Computed values

rev-vdW-DF2 predicts that an ordered monolayer of the thiol C6HF5S (R-SH → RS* + H*, R = pentafluorophenyl, H* on a surface anion) on bare m-ZrO2(-111) surface (3.38 molecules per nm², 3 per cell) (remark: this kind of calculation missed its lab check) has a monolayer thickness (top atom of the uncoated surface to top atom of the molecules, excluding H) of 5.5 Å.
rev-vdW-DF2 predicts that an ordered monolayer of the phosphonic acid C6H7O3P (R-PO(OH)2 → RPO3H* + H*, R = phenyl, H* on a surface anion) on uncoated rutile-phase SnO2(110) (4.66 molecules per nm², 2 per cell) (remark: this kind of calculation missed its lab check; sensitive to the slab's thickness; not every molecule is bonded to the surface; protons moved, so the layer isn't quite the equation's product) has a monolayer thickness (top atom of the uncoated surface to top atom of the molecules, excluding H) of 6.5 Å.
rev-vdW-DF2 gives an ordered monolayer of the sulfonic acid C8H18O3S (R-SO3H → RSO3* + ½ H2, R = octyl) on adsorbate-free Al(111) surface (4.15 molecules per nm², 2 per cell) (remark: this kind of calculation missed its lab check) a monolayer thickness (top atom of the uncoated surface to top atom of the molecules, excluding H) of 11.2 Å.
rev-vdW-DF2 gives an ordered monolayer of the carboxylic acid C13H26O2 (R-COOH → RCOO* + ½ H2, R = dodecyl) on adsorbate-free Ru(10-10) surface (4.36 molecules per nm², 1 per cell) (remark: this kind of calculation missed its lab check) a monolayer thickness (top atom of the uncoated surface to top atom of the molecules, excluding H) of 14.4 Å.